1. an adlayer of acac on Rh(100), 1.16 nm² cell, acac: acetylacetonate: RPBE//rev-vdW-DF2 (remark: not checked against measurements) average formation energy ΔE_form per adsorbed species at 0.9 adsorbates/nm², with gaseous CH4, H2O and H2 as references 6.23 eV, average formation energy ΔE_form per adsorbed species at 1.7 adsorbates/nm², with gaseous CH4, H2O and H2 as references 6.18 eV, average formation energy ΔE_form per adsorbed species at 2.6 adsorbates/nm², with gaseous CH4, H2O and H2 as references 6.61 eV, average formation energy ΔE_form per adsorbed species at 3.4 adsorbates/nm², with gaseous CH4, H2O and H2 as references 7.31 eV, average formation energy ΔE_form per adsorbed species at 4.3 adsorbates/nm², with gaseous CH4, H2O and H2 as references 7.33 eV
2. atomic hydrogen adsorbed as a layer on Al-terminated Ni2Al3(10-11), cell cross-section 1.21 nm^2: rev-vdW-DF2 (remark: not checked against measurements; the surface itself rearranges; at best metastable in rev-vdW-DF2) mean formation energy per adsorbate at 24.0 per nm², against H2(g) 0.00 eV